DFT results

- rhombohedral Ga3Al2Sb5 (space group No. 160), at 6 GPa: DFT (PBE) CBM effective mass 0.05 m_e
- monoclinic MgCd2HgTe4 (space group No. 6): DFT (PBEsol) CBM effective mass 0.06 m_e